The band of the C-H stretch of CH bonded to two C and Ru (5 modes per cell) at the reacting site after the step O-H* + RuCpEt(CO)2 → O-Ru(C5H5)(CO)2* + C2H6 on α-cristobalite SiO2(101) slab bearing 4.9 single silanols (≡Si-OH) per square nanometer of surface (1.6 nm² cell) was studied in r²SCAN+rVV10 (remark: not checked against measurements; the product may have lower forms), where its IIR per cell (E ⊥ surface) equals 7.7 km/mol. The band of the wag of GeH2 bonded to two Ge (mixed with the bend of SiH bonded to Ge and two Si; one mode per cell) at the reacting site after the step Ge2H6(g) → Ge2H5* + H* (at the two atoms of one dimer (bare Si and bare Ge)) on otherwise H-covered Si(001)-2×1 (2.4 nm² cell) was studied in PBEsol (remark: not checked against measurements; the product may have lower forms), where its IIR per cell (E ⊥ surface) equals 7.9 km/mol.